Simulation summary

[r2SCAN+rVV10//rev-vdW-DF2] SiH₂Cl₂* on CsCl-structured RuSi(110), Ru/Si-terminated, precovered with 7.2 Cl nm⁻², 0.97 nm² of surface per periodic cell (remark: a rough estimate, and no saddle): E_barrier for adlayer penetration, from the gas phase = 0.12 eV
[optB88-vdW//rev-vdW-DF2] TaI₅ on Si-terminated TaSi₂(101̄2) with a preadsorbed N(CH₃)₂ density of 3.9 × 10¹⁴ cm⁻², 1.53 nm² of surface per periodic cell (remark: a rough estimate, and no saddle): E_barrier for adlayer penetration, from the gas phase = 1.30 eV
[r2SCAN+rVV10//rev-vdW-DF2] SiH3CH3 adsorbed on Si-terminated Mo3Si(110) precovered with 11.1 C per nm², 1.35 nm² cell (remark: the layer has a lower arrangement that the search missed; may include a further rebuilding of the surface; a rough estimate, and no saddle): E_barrier for adlayer penetration, from the gas phase = -0.04 eV
[rev-vdW-DF2] AlH(CH₃)₂ adsorbed on Al-terminated RuAl(100) precovered with 2.5 ethylcyclopentadienyl (EtCp) per nm², 1.61 nm² of surface per periodic cell (remark: the search may have missed a lower arrangement of the layer; a rough estimate, and no saddle): E_barrier for adlayer penetration, from the gas phase = 0.34 eV
[RPBE//rev-vdW-DF2] W(CH₃)₆* on Si-terminated tetragonal WSi₂(112) with Cl* preadsorbed at 6.4 nm⁻², 1.24 nm² of surface per periodic cell (remark: the layer has a lower arrangement that the search missed; may include a further rebuilding of the surface; a rough estimate, and no saddle; the path's top lies elsewhere): E_barrier for adlayer penetration, from the gas phase = 4.53 eV
[r2SCAN+rVV10//rev-vdW-DF2] Si₂H₆ on Si-terminated NbSi₂(101̄2) with a preadsorbed N(CH₃)₂ density of 3.9 × 10¹⁴ cm⁻², 1.53 nm² of surface per periodic cell (remark: a rough estimate, and no saddle): E_barrier for adlayer penetration, from the gas phase = 0.03 eV